First-principles data

RPBE//rev-vdW-DF2 gives the dissociation of adsorbed HCOOH into adsorbed COOH and H on PF3-precovered Ru(0001) (2.9 PF3 per nm²) (1.02 nm² cell) (remark: any barrier to entering the layer is left out) a transition-state level on the energy profile, with the gas-phase reactant as zero of 0.52 eV.